Formula & Space group & System & Functional & Remark & Result \\
\hline
Al & Fm-3m & free-standing 2.41 nm diameter [111] nanowire, 199 atoms per repeat & RPBE on rescaled r2SCAN geometries & not checked against measurements & excess energy over the bulk crystal (0 K) 0.156 eV/atom; excess energy per nominal surface area (0 K) 0.91 J/m² \\
Ni substituting for Al at the Σ7 (321)[-111] symmetric tilt grain boundary in CsCl-type RuAl & - & solute swapped for an Al atom 2.2 Å from the plane of the boundary, one per 1.00 nm² of boundary area & r2SCAN & not checked against measurements & segregation energy from a substitutional site in bulk RuAl (negative if bound) -0.19 eV \\